Calculated properties

Si-terminated fluorite NiSi2(111) under a graphene monolayer, termination whose next layer down is (Ni) at a depth of 0.78 Å, periodic surface cell of 151 Å² by PBEsol + Boltzmann transport (remark: the same calculation in r2SCAN missed its lab check on pure metals) -> fraction of drift momentum lost in surface scattering, 1 - p (0 if specular) 0.498, (ρ_film − ρ0)·t/2 for a thick film with two identical surfaces 14.10 μΩ cm nm
bcc W(110) with one adsorbed W atom per cell, in-plane cell area 114 Å² by PBEsol + spin-orbit coupling + Boltzmann transport (remark: the same calculation in r2SCAN missed its lab check) -> fraction of drift momentum lost in surface scattering, 1 - p (0 if specular) 0.402, current-direction-averaged slope of film resistivity versus inverse thickness per surface, thick-film limit 6.34 μΩ cm nm, dρ/d(1/t) per surface in the thick-film limit, J ∥ [001] 7.38 μΩ cm nm, dρ/d(1/t) per surface in the thick-film limit, J ∥ [11̄0] 5.30 μΩ cm nm, per-defect diffuse scattering cross section 38.1 Å², ρt (defective) − ρt (clean), scaled to an areal defect density of 1 nm⁻² 6.00 μΩ cm nm
NiSi(010) (MnP structure) roughened with 0.25 ML of native adatoms randomly placed on lattice sites, averaged over 2 independent structures, in-plane cell area 114 Å² by LAK + Boltzmann transport (remark: the same calculation in r2SCAN missed its lab check on pure metals) -> fraction of drift momentum lost in surface scattering, 1 - p (0 if specular) 0.882, current-direction-averaged slope of film resistivity versus inverse thickness per surface, thick-film limit 19.19 μΩ cm nm, dρ/d(1/t) per surface in the thick-film limit, J ∥ [100] 14.64 μΩ cm nm, dρ/d(1/t) per surface in the thick-film limit, J ∥ [001] 23.74 μΩ cm nm
fcc Ir(331) slab with a clean, flat surface, primitive surface unit cell by LAK + Boltzmann transport (remark: the same calculation in r2SCAN missed its lab check) -> fraction of drift momentum lost in surface scattering, 1 - p (0 if specular) 0.808, current-direction-averaged slope of film resistivity versus inverse thickness per surface, thick-film limit 5.51 μΩ cm nm, dρ/d(1/t) per surface in the thick-film limit, J ∥ [11̄0] 3.29 μΩ cm nm, dρ/d(1/t) per surface in the thick-film limit, J ∥ [116̄] 7.74 μΩ cm nm, unrelaxed 1 − p, with p the Fuchs specularity parameter (0 for specular reflection) 0.744, excess resistivity × film thickness per surface, thick-film limit, assuming completely diffuse surface scattering 6.82 μΩ cm nm
C54 TiSi2(001) roughened by 0.75 monolayer of its own atoms on random lattice sites, mean of 2 samples, 157 Å² surface cell, with a the shortest axis and c the longest by LAK + Boltzmann transport (remark: the same calculation in r2SCAN missed its lab check on pure metals; the bare face reconstructs in this cell) -> fraction of drift momentum lost in surface scattering, 1 - p (0 if specular) 0.809, current-direction-averaged slope of film resistivity versus inverse thickness per surface, thick-film limit 13.24 μΩ cm nm, dρ/d(1/t) per surface in the thick-film limit, J ∥ [100] 14.99 μΩ cm nm, dρ/d(1/t) per surface in the thick-film limit, J ∥ [010] 11.47 μΩ cm nm
atomically smooth, adsorbate-free Ni-terminated NiAl(100) with the CsCl structure, primitive surface unit cell by r²SCAN + Boltzmann transport (remark: this method missed its lab check on pure metals) -> fraction of drift momentum lost in surface scattering, 1 - p (0 if specular) 0.083, (ρ_film − ρ0)·t/2 for a thick film with two identical surfaces 0.94 μΩ cm nm, unrelaxed 1 − p, with p the Fuchs specularity parameter (0 for specular reflection) 0.121, excess resistivity × film thickness per surface, thick-film limit, assuming completely diffuse surface scattering 11.37 μΩ cm nm
thin melt-quenched SiO₂ film on hcp Ru(101̄1), coverage 40 atoms/nm², average of 2 configurations, top two substrate layers 0.34 Å apart as cut, 105 Å² surface cell by LAK + Boltzmann transport (remark: the same calculation in r2SCAN missed its lab check; a learned potential made the layer) -> fraction of drift momentum lost in surface scattering, 1 - p (0 if specular) 0.854, current-direction-averaged slope of film resistivity versus inverse thickness per surface, thick-film limit 7.68 μΩ cm nm, dρ/d(1/t) per surface in the thick-film limit, J ∥ [12̄10] 7.50 μΩ cm nm, dρ/d(1/t) per surface in the thick-film limit, J ∥ [101̄2̄] 7.85 μΩ cm nm
CsCl-type OsAl with a smooth, uncontaminated (110) surface, primitive surface unit cell by LAK + Boltzmann transport (remark: the same calculation in r2SCAN missed its lab check on pure metals; the bare face reconstructs in a wider cell) -> fraction of drift momentum lost in surface scattering, 1 - p (0 if specular) 0.472, current-direction-averaged slope of film resistivity versus inverse thickness per surface, thick-film limit 5.23 μΩ cm nm, dρ/d(1/t) per surface in the thick-film limit, J ∥ [001] 0.57 μΩ cm nm, dρ/d(1/t) per surface in the thick-film limit, J ∥ [11̄0] 9.86 μΩ cm nm, unrelaxed 1 − p, with p the Fuchs specularity parameter (0 for specular reflection) 0.448, excess resistivity × film thickness per surface, thick-film limit, assuming completely diffuse surface scattering 11.08 μΩ cm nm
Al-terminated C2/m CuAl(001) roughened by 0.5 monolayer of its own atoms on random lattice sites, mean of 2 samples, cut with its top layer 0.22 Å above the next (Al) layer, termination variant 1, 146 Å² surface cell, cell with β = 125° by r²SCAN + Boltzmann transport (remark: this method missed its lab check on pure metals; the bare face reconstructs in this cell) -> fraction of drift momentum lost in surface scattering, 1 - p (0 if specular) 0.873, current-direction-averaged slope of film resistivity versus inverse thickness per surface, thick-film limit 20.46 μΩ cm nm, dρ/d(1/t) per surface in the thick-film limit, J ∥ [010] 16.43 μΩ cm nm, dρ/d(1/t) per surface in the thick-film limit, J ∥ [100] 24.49 μΩ cm nm
fcc Rh(100) roughened by 0.25 monolayer of its own atoms on random lattice sites, mean of 2 samples, 116 Å² surface cell by LAK + Boltzmann transport (remark: the same calculation in r2SCAN missed its lab check) -> fraction of drift momentum lost in surface scattering, 1 - p (0 if specular) 0.790, (ρ_film − ρ0)·t/2 for a thick film with two identical surfaces 5.22 μΩ cm nm
fcc Cu(100) roughened by a two-layer-high mound of about one monolayer of its own atoms, in-plane cell area 102 Å² by PBEsol + Boltzmann transport (remark: the same calculation in r2SCAN missed its lab check) -> fraction of drift momentum lost in surface scattering, 1 - p (0 if specular) 0.749, (ρ_film − ρ0)·t/2 for a thick film with two identical surfaces 8.60 μΩ cm nm
bcc W(110) under a thin melt-quenched SiO2 layer deposited with about 4 extra O atoms per nm², 44 atoms/nm² layer, averaged over 2 samples, 114 Å² surface cell by PBEsol + spin-orbit coupling + Boltzmann transport (remark: the same calculation in r2SCAN missed its lab check; a learned potential made the layer) -> fraction of drift momentum lost in surface scattering, 1 - p (0 if specular) 0.654, current-direction-averaged slope of film resistivity versus inverse thickness per surface, thick-film limit 10.31 μΩ cm nm, dρ/d(1/t) per surface in the thick-film limit, J ∥ [001] 12.33 μΩ cm nm, dρ/d(1/t) per surface in the thick-film limit, J ∥ [11̄0] 8.29 μΩ cm nm
Pd/Si-terminated Fe2P-type Pd2Si(0001) under a thin melt-quenched TiN layer, layer of 44 atoms per nm², mean of 2 samples, cut with its top layer 1.75 Å above the next (Pd/Si) layer, termination variant 1, 145 Å² surface cell by PBEsol + Boltzmann transport (remark: the same calculation in r2SCAN missed its lab check on pure metals; a learned potential made the layer; so thin a layer can crystallize, which makes the result depend on the cell) -> fraction of drift momentum lost in surface scattering, 1 - p (0 if specular) 0.841, (ρ_film − ρ0)·t/2 for a thick film with two identical surfaces 43.55 μΩ cm nm
P21/m AuAl(010) roughened by a half-monolayer strip of its own atoms between two straight steps, steps about 12.7 Å apart, 160 Å² surface cell, cell with β = 92° by PBEsol + Boltzmann transport (remark: the same calculation in r2SCAN missed its lab check on pure metals) -> fraction of drift momentum lost in surface scattering, 1 - p (0 if specular) 0.605, current-direction-averaged slope of film resistivity versus inverse thickness per surface, thick-film limit 12.14 μΩ cm nm, single-surface contribution to Δρ·d in a thick film with [100] current parallel to the steps 14.14 μΩ cm nm, added resistivity times thickness per surface of a thick film (current perpendicular to [100], across the steps) 10.04 μΩ cm nm
atomically smooth, adsorbate-free Si-terminated IrSi(100) with the MnP structure, terminated with the top layer 0.76 Å above the next ((Si)) layer, (1×1) surface cell by PBEsol + spin-orbit coupling + Boltzmann transport (remark: the same calculation in r2SCAN missed its lab check on pure metals) -> fraction of drift momentum lost in surface scattering, 1 - p (0 if specular) 0.577, current-direction-averaged slope of film resistivity versus inverse thickness per surface, thick-film limit 12.27 μΩ cm nm, dρ/d(1/t) per surface in the thick-film limit, J ∥ [010] 1.51 μΩ cm nm, dρ/d(1/t) per surface in the thick-film limit, J ∥ [001] 23.06 μΩ cm nm, unrelaxed 1 − p, with p the Fuchs specularity parameter (0 for specular reflection) 0.622, excess resistivity × film thickness per surface, thick-film limit, assuming completely diffuse surface scattering 21.27 μΩ cm nm
CsCl-type RhAl(110) exposed to 6.0 nitrogen atoms per nm², deposited randomly, post-deposition annealed, averaged over 2 independent structures, in-plane cell area 100 Å² by PBEsol + Boltzmann transport (remark: the same calculation in r2SCAN missed its lab check on pure metals; a wider cell would probably scatter more; some of the deposited atoms didn't stay) -> fraction of drift momentum lost in surface scattering, 1 - p (0 if specular) 0.574, current-direction-averaged slope of film resistivity versus inverse thickness per surface, thick-film limit 15.89 μΩ cm nm, dρ/d(1/t) per surface in the thick-film limit, J ∥ [001] 20.11 μΩ cm nm, dρ/d(1/t) per surface in the thick-film limit, J ∥ [11̄0] 11.66 μΩ cm nm
Si-terminated CaF2-type NiSi₂(111) with a single N atom adsorbed per surface supercell, termination whose next layer down is (Ni) at a depth of 0.78 Å, periodic surface cell of 151 Å² by PBEsol + Boltzmann transport (remark: the same calculation in r2SCAN missed its lab check on pure metals) -> fraction of drift momentum lost in surface scattering, 1 - p (0 if specular) 0.550, (ρ_film − ρ0)·t/2 for a thick film with two identical surfaces 15.57 μΩ cm nm, per-defect diffuse scattering cross section 7.8 Å², ρt (defective) − ρt (clean), scaled to an areal defect density of 1 nm⁻² 2.22 μΩ cm nm
P-3m1 Pt2Al3(01-12) with one adsorbed O atom per cell, in-plane cell area 151 Å² by PBEsol + spin-orbit coupling + Boltzmann transport (remark: the same calculation in r2SCAN missed its lab check on pure metals) -> fraction of drift momentum lost in surface scattering, 1 - p (0 if specular) 0.632, current-direction-averaged slope of film resistivity versus inverse thickness per surface, thick-film limit 18.86 μΩ cm nm, dρ/d(1/t) per surface in the thick-film limit, J ∥ [21̄1̄0] 7.71 μΩ cm nm, dρ/d(1/t) per surface in the thick-film limit, J ∥ [011̄1̄] 30.26 μΩ cm nm, per-defect diffuse scattering cross section 13.3 Å², ρt (defective) − ρt (clean), scaled to an areal defect density of 1 nm⁻² 3.97 μΩ cm nm
Si-terminated CaF2-type CoSi₂(100) with randomly deposited, annealed O at a coverage of 8.0 atoms nm⁻², averaged over 2 independent structures, in-plane cell area 113 Å² by PBEsol + Boltzmann transport (remark: the same calculation in r2SCAN missed its lab check on pure metals; the bare face reconstructs in this cell) -> fraction of drift momentum lost in surface scattering, 1 - p (0 if specular) 0.796, (ρ_film − ρ0)·t/2 for a thick film with two identical surfaces 13.17 μΩ cm nm
annealed hcp Ru(0001) surface with 14.8 randomly deposited O atoms per nm², averaged over 2 independent structures, in-plane cell area 101 Å² by r²SCAN + Boltzmann transport (remark: this method missed its lab check) -> fraction of drift momentum lost in surface scattering, 1 - p (0 if specular) 0.519, (ρ_film − ρ0)·t/2 for a thick film with two identical surfaces 3.71 μΩ cm nm
I4/mmm Pt2Si(112) with 8.1 O atoms per nm², deposited at random and annealed, averaged over 2 independent structures, in-plane cell area 137 Å² by r²SCAN + Boltzmann transport (remark: this method missed its lab check on pure metals) -> fraction of drift momentum lost in surface scattering, 1 - p (0 if specular) 0.939, current-direction-averaged slope of film resistivity versus inverse thickness per surface, thick-film limit 28.15 μΩ cm nm, dρ/d(1/t) per surface in the thick-film limit, J ∥ [111̄] 24.22 μΩ cm nm, dρ/d(1/t) per surface in the thick-film limit, J ∥ [11̄0] 32.03 μΩ cm nm
Si-terminated C40 VSi2(10-11) with a flat, clean surface, cut with its top layer 0.52 Å above the next (Si/V) layer, primitive surface cell by r²SCAN + Boltzmann transport (remark: this method missed its lab check on pure metals) -> fraction of drift momentum lost in surface scattering, 1 - p (0 if specular) 0.580, current-direction-averaged slope of film resistivity versus inverse thickness per surface, thick-film limit 20.63 μΩ cm nm, dρ/d(1/t) per surface in the thick-film limit, J ∥ [12̄10] 15.95 μΩ cm nm, dρ/d(1/t) per surface in the thick-film limit, J ∥ [101̄2̄] 25.35 μΩ cm nm, unrelaxed 1 − p, with p the Fuchs specularity parameter (0 for specular reflection) 0.566, excess resistivity × film thickness per surface, thick-film limit, assuming completely diffuse surface scattering 35.54 μΩ cm nm
H-adsorbed bcc Mo(111), 1 H atom per simulation cell, in-plane cell area 155 Å² by LAK + Boltzmann transport (remark: the same calculation in r2SCAN missed its lab check) -> fraction of drift momentum lost in surface scattering, 1 - p (0 if specular) 0.947, (ρ_film − ρ0)·t/2 for a thick film with two identical surfaces 11.26 μΩ cm nm, per-defect diffuse scattering cross section -0.2 Å², ρt (defective) − ρt (clean), scaled to an areal defect density of 1 nm⁻² -0.02 μΩ cm nm
face-centred cubic rhodium (111) with a thin melt-quenched TaN cap layer, 44 atoms/nm² layer, averaged over 2 samples, 100 Å² surface cell by LAK + Boltzmann transport (remark: the same calculation in r2SCAN missed its lab check; a learned potential made the layer) -> fraction of drift momentum lost in surface scattering, 1 - p (0 if specular) 0.859, (ρ_film − ρ0)·t/2 for a thick film with two identical surfaces 4.45 μΩ cm nm